Computed values

Within r2SCAN, C2K2Ni [P-3m1, no. 164] is found to have a volume of 22 Å³/atom.